Simulation summary

Task: estimate the r2SCAN ΔSCF on r2SCAN+rVV10 geometries result for a surface Hf atom (bonded to 6 O, and to N of the adsorbate; 1.8 Å below the adsorbate-free surface's top heavy atom; one of 2 alike) beside the adsorbed product of the step O-Hf(C5H5)(NMe2)2* + O3 → O-Hf(C5H5)(NMe2)(NMeCH2-OOOH)* (earlier: HfCp(NMe2)3 binds at O-H and loses NMe2 as HNMe2) on hydroxylated (1̄11) face of monoclinic-phase HfO₂ bearing 2.3 terminal and 2.3 bridging OH groups per square nanometer (adsorbate coverage of 0.76 per nm²) (remark: its lab check passed, but had no case like this; the product may have lower forms; less sure for a transition metal in a compound).
Answer: Hf 4f7/2 relative binding energy (substrate line set to zero) 0.02 eV, Hf 4f7/2 CLS in the initial-state approximation, relative to the substrate peak 0.05 eV and final-state (screening) contribution to the Hf 4f7/2 binding energy shift from the substrate line -0.03 eV